{"compound": "wurtzite GaN with Zn on 8.33% of the cation sites and Si on 8.33% of the cation sites", "system": "(0001) film at -2% biaxial strain, one quasi-random Ga40Zn4Si4N48 cell", "method": "r2SCAN", "remark": "not checked against measurements", "electromechanical coupling kt² [%]": 0.5}
{"compound": "B-doped wurtzite GaN with B on 16.7% of cation sites", "system": "zero stress, one Ga40B8N48 special quasirandom structure (SQS)", "method": "HSE06", "remark": "not checked against measurements; functionals disagree widely", "electromechanical coupling kt² [%]": 0.1}
{"compound": "GaN (wurtzite), Mg content 4.17% and Sn content 4.17% of cation sites", "system": "zero stress, one Ga44Mg2Sn2N48 special quasirandom structure (SQS)", "method": "PBEsol", "remark": "not checked against measurements", "electromechanical coupling kt² [%]": 1.8}
{"compound": "AlN (wurtzite), Ca content 16.7% and Zr content 16.7% of cation sites", "system": "(0001) film, -3% epitaxial strain, one Al32Ca8Zr8N48 SQS supercell", "method": "LDA", "remark": "the same calculation in r2SCAN+rVV10 missed its lab check", "electromechanical coupling kt² [%]": 4.9}
{"compound": "Al0.75Sc0.25N (wurtzite), Zn content 4.17% and Zr content 4.17% of cation sites", "system": "zero stress, one Al32Sc12Zr2Zn2N48 special quasirandom structure (SQS)", "method": "r2SCAN", "remark": "the same calculation in r2SCAN+rVV10 missed its lab check", "electromechanical coupling kt² [%]": 16.2}
{"compound": "wurtzite GaN with Ca on 4.17% of the cation sites and Si on 4.17% of the cation sites", "system": "stress-free, one quasi-random Ga44Ca2Si2N48 cell", "method": "PBEsol", "remark": "not checked against measurements", "electromechanical coupling kt² [%]": 1.7}
{"compound": "Fe-doped wurtzite AlN with Fe on 4.17% of cation sites", "system": "zero stress, one Al46Fe2N48 special quasirandom structure (SQS)", "method": "LDA", "remark": "the same calculation in r2SCAN+rVV10 missed its lab check", "electromechanical coupling kt² [%]": 7.4}
{"compound": "Se-doped wurtzite ZnO (4.17% anion substitution)", "system": "supercell of Zn48O46Se2, σ_ij = 0 for all components", "method": "r2SCAN", "remark": "not checked against measurements", "electromechanical coupling kt² [%]": 7.2}
{"compound": "Al0.75Sc0.25N (wurtzite), Zn content 2.08% and Si content 2.08% of cation sites", "system": "zero stress, one Al34Sc12SiZnN48 special quasirandom structure (SQS)", "method": "PBEsol", "remark": "the same calculation in r2SCAN+rVV10 missed its lab check", "electromechanical coupling kt² [%]": 16.2}
{"compound": "Y-doped wurtzite AlN with Y on 16.7% of cation sites", "system": "zero stress, one Al40Y8N48 special quasirandom structure (SQS)", "method": "r²SCAN+rVV10", "remark": "this method missed its lab check", "electromechanical coupling kt² [%]": 9.9}
{"compound": "La-doped wurtzite Al0.75Sc0.25N with La on 8.33% of cation sites", "system": "(0001) film, 0% epitaxial strain, one Al32Sc12La4N48 SQS supercell", "method": "PBEsol", "remark": "the same calculation in r2SCAN+rVV10 missed its lab check", "electromechanical coupling kt² [%]": 16.8}
{"compound": "wurtzite AlN with Zn on 8.33% of the cation sites and Zr on 8.33% of the cation sites", "system": "(0001) film at +3% biaxial strain, one quasi-random Al40Zn4Zr4N48 cell", "method": "r2SCAN", "remark": "the same calculation in r2SCAN+rVV10 missed its lab check", "electromechanical coupling kt² [%]": 17.9}
{"compound": "wurtzite AlN with Y on 16.7% of the cation sites", "system": "(0001) film at +2% biaxial strain, one quasi-random Al40Y8N48 cell", "method": "r2SCAN", "remark": "the same calculation in r2SCAN+rVV10 missed its lab check", "electromechanical coupling kt² [%]": 13.9}
{"compound": "La-doped wurtzite Al0.83Sc0.17N with La on 4.17% of cation sites", "system": "zero stress, one Al38Sc8La2N48 special quasirandom structure (SQS)", "method": "LDA", "remark": "the same calculation in r2SCAN+rVV10 missed its lab check", "electromechanical coupling kt² [%]": 12.3}
{"compound": "AlN (wurtzite), Mg content 16.7% and Zr content 16.7% of cation sites", "system": "(0001) film, +2% epitaxial strain, one Al32Mg8Zr8N48 SQS supercell", "method": "r2SCAN", "remark": "the same calculation in r2SCAN+rVV10 missed its lab check", "electromechanical coupling kt² [%]": 27.0}
{"compound": "GaN (wurtzite), Be content 8.33% and Sn content 8.33% of cation sites", "system": "zero stress, one Ga40Be4Sn4N48 special quasirandom structure (SQS)", "method": "r²SCAN+rVV10", "remark": "not checked against measurements", "electromechanical coupling kt² [%]": 1.7}